the reaction Rh(EtCp)(chd)* → Rh(cyclo[CH2CHCHCHCHCH])(EtCp)* + H* on Rh(111) precovered with 7.6 CO per nm², 1.57 nm² cell, chd: 1,3-cyclohexadiene | RPBE//rev-vdW-DF2 (remark: any barrier to entering the layer is left out; the top lies below the separated reactants or products) | transition-state level on the energy profile, with the gas-phase reactant as zero 0.92 eV